4H-silicon carbide (P6_3mc, no. 186), arsenic substituting for silicon next to a carbon monovacancy (As(Si)–V(C)), 4H polytype, charge +2, spin 1/2, on the hexagonal site of C and the hexagonal site of Si, about C3v symmetry, nucleus: C with 3 Si at 1.89 to 1.90 Å and 1 As at 1.95 Å, 1.95 Å from the atom with the most spin, mean of 3 alike by PBEsol on HSE06 geometries -> carbon-13 contact hyperfine coupling 13.3 MHz, ¹³C anisotropic hyperfine parameter b (A∥ = a + 2b) 5.06 MHz, ∫(ρ↑ − ρ↓) dV over the atom's Voronoi cell 0.049 electrons
bare W(110) slab, reaction HfCp(NMe2)3 → C11H22HfN3* + H* (by C-H scission; HfCp(NMe2)3 = (cyclopentadienyl)tris(dimethylamido)hafnium) at a full inhibitor layer of C6H6 (bound by C6H6 → C6H5* + ½ H2; 2.7 per nm²), 1.48 nm² surface unit cell, gas-phase pressure of 10 Pa by transition-state theory on rev-vdW-DF2//r2SCAN+rVV10 (remark: not checked against measurements; with estimated vibrations) -> activation energy for reaction out of the adsorbed state from the Arrhenius equation at 250 °C 1.33 eV, log10(k/s⁻¹) from the adsorbed state at 250 °C -4.6, log10 of the reactive sticking coefficient at 250 °C -17.2
amorphous oxide with a metal composition of In:Ga:Zn = 3:1:2, O atom (bonded to 4 In; 3.05 Å from the defect) at an O vacancy holding one H (charge -1; as H on metal; the missing O was bonded to 2 In, 1 Ga and 1 Zn; nearest metals Zn at 1.9 Å, Ga at 2.0 Å, In at 2.1 Å, In at 2.4 Å and Ga at 3.4 Å) by HSE06 on r2SCAN geometries (remark: such values missed their lab check; a learned potential made the glass; it may ionize in a larger cell; metals trap two of the electrons, and in HSE06 such forms are almost never as stable as charge +1; the sign means little, as η is near 1) -> ¹⁷O quadrupole coupling constant (C_Q) 2.13 MHz
SF4 adsorbed on bare RuAl(110), coverage 1.00 per nm², intact by r2SCAN+rVV10 (remark: at best metastable, as a reacted form is lower in r2SCAN+rVV10) -> minimum F-Ru distance between adsorbate F and surface Ru 2.51 Å, maximum adsorption-induced S–F bond length change 0.058 Å
Y2CoGa8 (P4/mmm, no. 123), relaxed using the r2SCAN functional by HSE06 + Boltzmann transport with a constant mean free path (remark: the same calculation in r2SCAN missed its lab check; so anisotropic that a polycrystal's value can lie far from the mean) -> 295 K Hall concentration (unsigned, from the mean Hall coefficient) 1.97 ×10²² cm⁻³, ratio of Hall mobility to mean free path (in nm) at 295 K 2.21 cm2/V·s
gas-phase ion-pair formation e⁻ + SnMe3(OH) → SnMe2(OH)⁺ + CH3⁻ + e⁻ by PBE0-D3(BJ)//ωB97X-D3(BJ) (remark: not checked against measurements) -> E_th (thermochemical, 0 K) 9.51 eV
low-cristobalite SiO2(101) carrying 4.9 single (Q³) SiOH groups per 100 Å², reaction O-H* + NbCl5 → O-NbCl4* + HCl (first ligand exchange), computational cell spanning 1.63 nm^2 by transition-state theory on HSE06-D3(BJ)//r2SCAN+rVV10 with a ωB97M-V cluster correction (remark: r2SCAN+rVV10 missed its lab check on barriers) -> log10 reaction rate (s⁻¹ per free site, from the gas, 1 Torr, 400 °C) 4.2, common logarithm of the rate coefficient in s⁻¹ for reaction from the adsorbed state at T = 100 °C 5.5, common logarithm of the rate coefficient in s⁻¹ for reaction from the adsorbed state at T = 200 °C 7.0, common logarithm of the rate coefficient in s⁻¹ for reaction from the adsorbed state at T = 300 °C 8.0, common logarithm of the rate coefficient in s⁻¹ for reaction from the adsorbed state at T = 400 °C 8.6
SiMe3(OMe) adsorbed on hydroxylated monoclinic HfO2(-111), with 2.3 terminal OH and 2.3 bridging OH per nm², adsorbed without dissociation, 0.76/nm² by r2SCAN+rVV10 (remark: at best metastable, as a reacted form is lower in r2SCAN+rVV10) -> minimum O-Hf distance between adsorbate O and surface Hf 2.32 Å, maximum adsorption-induced Si–O bond length change 0.070 Å, maximum adsorption-induced C–O bond length change 0.038 Å
gas-phase reaction AlH2(CH3CH(CH3)O) → AlH(CH3CH(CH3)O) + H by rev-vdW-DF2//PBE0-D3(BJ) (remark: not checked against measurements) -> reaction enthalpy at 298 K 342.4 kJ mol⁻¹
wurtzite cadmium selenide (P6_3mc, no. 186), nickel interstitial defect (Ni(i)), using elemental reference phases for the atomic chemical potentials by rev-vdW-DF2 with HSE06 band edges (remark: a lower state may be missing; not checked against measurements) -> ΔH_f (E_F = E_VBM + E_g/2) 1.40 eV, defect charge state q (E_F at midgap) 1 e
aqueous [MoOF4(OH)]²⁻ ion, S = 1/2 state in an octahedral environment by ωB97M-V/SMD//B3LYP-D4 with no outer waters -> lowest Mo–F Wiberg bond index 0.38, maximum Mo–F bond order (Wiberg) 0.51, Mo–oxo bond order (Wiberg) 1.79, Wiberg bond index (WBI) between Mo and the hydroxo ligand 0.66
gaseous Fe(C2Me2)(CO)3, name: (2-butyne)tricarbonyliron by ωB97M-V//ωB97X-D3(BJ) -> iron 3d content of the orbital vacated by vertical electron removal 75 %, carbon 2p content of the orbital vacated by vertical electron removal 13 %, oxygen 2p content of the orbital vacated by vertical electron removal 9 %, root-mean-square orbital radius r_rms of the electron removed by vertical ionization 1.3 Å
CO⁺ + Ru(C2H4)(CO) + 2e⁻ fragmentation channel of gas-phase Ru(C2H4)(CO)2 under electron impact by PBE0-D3(BJ)//ωB97X-D3(BJ) (remark: not checked against measurements; a ground state's spin is unsure) -> E_th (thermochemical, 0 K) 16.00 eV
InGaZnO4 (amorphous, low density, 5.24 g/cm³), O atom (neighbours Ga at 1.85 Å (which has 4 O), Ga at 1.99 Å (5 O), In at 2.23 Å (6 O), In at 2.47 Å (5 O); 3.33 Å from the defect) at an O vacancy (charge +2; the missing O was bonded to 2 Ga and 1 Zn; nearest metals Zn at 2.3 Å, Ga at 2.5 Å, Ga at 2.7 Å, In at 3.3 Å and Ga at 3.8 Å) by LAK on r2SCAN geometries (remark: such values missed their lab check; a learned potential made the glass; includes a lasting rearrangement of the glass) -> ¹⁷O quadrupole coupling constant (C_Q) -2.62 MHz, EFG asymmetry parameter η 0.54
SiH3(NMe2) adsorbed on Si(111), with one H on each top Si atom, coverage 0.87 per nm², intact by RPA@PBEsol//r2SCAN+rVV10 (remark: not checked against measurements) -> ΔE_ads (negative means binding) -0.22 eV
gas-phase dissociative ionization e⁻ + ScHEt2 → ScEt2⁺ (rearranged) + H + 2 e⁻ by r2SCAN-D4//ωB97X-D3(BJ) (remark: not checked against measurements) -> E_th (thermochemical, 0 K) 8.35 eV
InBr3 on hydroxylated α-Al2O3(0001) with 15.3 bridging OH per nm², adsorbed without dissociation, 0.73/nm² by HSE06-D3//r2SCAN+rVV10 (remark: not checked against measurements; counts from the monomer, though the vapour can be largely dimers) -> ΔE_ads (negative means binding) -2.61 eV
gaseous PMe2(OSiMe3), name: dimethyl(trimethylsiloxy)phosphine by ωB97M-V without VV10//ωB97X-D3(BJ) (remark: not checked against measurements) -> mean static electronic polarizability ⟨α⟩ 17.6 Å³
reaction Mo((CH3)3CN)2(N(CH3)2)2* → Mo((CH3)3CN)(N(CH3)2)2* + (CH3)3CN* on Si-terminated Mo3Si(110) by r2SCAN+rVV10//rev-vdW-DF2 (remark: the same calculation in rev-vdW-DF2 missed its lab check; the barrier may be far too high, as the path may not begin at the reactant's lowest pose) -> E_a from the adsorbed reactant 1.33 eV, transition-state energy referenced to the vapour-phase reactant -2.05 eV
reaction Al(C2H5)(Cp)* → Al(Cp)* + C2H5* on Al/Ni-terminated NiAl(110) by rev-vdW-DF2 (remark: this method puts whole depositions too far uphill) -> reaction energy with each species adsorbed separately -0.05 eV
the gas-phase dissociative electron attachment e⁻ + BH3(SMe2) → BH2(SMe2) + H⁻ by PBE0-D3(BJ)//ωB97X-D3(BJ) (remark: not checked against measurements) -> E_th (thermochemical, 0 K) 3.26 eV
Si–N bond cleavage by HF together with H3O⁺ in the silicon nitride cluster model Si(NH2)3-NH2 in aqueous solution, 3 more waters included explicitly, 1 mol dm⁻³ etchant with its components already associated, proceeds associatively by ωB97M-V/SMD//B3LYP-D4 (remark: this method missed its lab check) -> G_rel of the reactant complex (RC) at 25 °C, with the infinitely separated reactants set to zero -44.7 kJ mol⁻¹, G(TS1) − G(separated reactants) for Si–O formation at 25 °C -36.5 kJ mol⁻¹, ΔG of the first intermediate (adduct) vs. separated reactants at 25 °C -78.4 kJ mol⁻¹, ΔG of TS2 vs. separated reactants (H transfer, 25 °C) -64.6 kJ mol⁻¹, Gibbs free energy of the second intermediate (adduct) relative to the separated reactants at 25 °C -101.3 kJ mol⁻¹, ΔG(TS3, 2 H transfers) vs. separated reactants at 25 °C -89.8 kJ mol⁻¹
Ir (iridium) (Fm-3m, no. 225), hexagonal stacking inclusion, four layers thick, on (111), both interfaces combined by DFT-r2SCAN (remark: not checked against measurements) -> planar fault energy 937 mJ/m², unrelaxed fault energy 942 mJ/m²
a-Zr2Al2O7, reaction Al-O + H2O → Al-OH + H-O of one molecule with one Al-O bond, one typical bond, r(Al–O) = 1.81 Å, CN(attacked Al) = 5 O, CN(leaving O) = 1 Al + 2 Zr, θ at O = 112°, 133° relative to the bond by PBE0-D3(BJ) on r2SCAN+rVV10 geometries (remark: barely checked against measurements; a learned potential made the glass; other bonds change too; probably about 0.2 eV too low, to judge by coupled cluster on molecules; the search is unsure in glasses with a metal; includes the molecule's move from another atom, where it may react more easily; the attacked bond doesn't fully break; a higher saddle may lie on the way) -> E_a (from the molecule's lowest state next to the bond) 0.48 eV